r2SCAN+rVV10//rev-vdW-DF2 run on Langmuir–Hinshelwood step cyclo[CCCH₂CH₂CHCHCH₂CH₂](a) + O(a) → cyclo[CCCH₂CH₂CHCHCH₂CH](a) + OH(a) over Ru(0001) (remark: the same calculation in rev-vdW-DF2 missed its lab check) finished: activation barrier from the separately adsorbed reactants = 1.58 eV
r2SCAN+rVV10//rev-vdW-DF2 run on Langmuir–Hinshelwood step cyclo[C(CCH)CHCH(O)CHCHCH](a) + O(a) → cyclo[C(CC)CHCH(O)CHCHCH](a) + OH(a) over Mo(111) (remark: the same calculation in rev-vdW-DF2 missed its lab check) finished: activation barrier from the separately adsorbed reactants = 1.05 eV